## Ba3MgPtO6 in R-3c, free holes
HSE06 + SOC results
remark: The holes are so heavy that they may hop rather than move in bands, which the calculation assumes
Seebeck coefficient at 900 K (doping 1e+18 per cm³): 797 μV/K
Seebeck coefficient at 900 K (doping 1e+19 per cm³): 598 μV/K
Seebeck coefficient at 900 K (doping 1e+20 per cm³): 400 μV/K
Seebeck coefficient at 900 K (doping 1e+21 per cm³): 199 μV/K

## Cs2Al2Si3O10 in Fdd2
r²SCAN results
largest clamped film e31f: 0.31 C/m²
largest harvesting figure: 1.6 GPa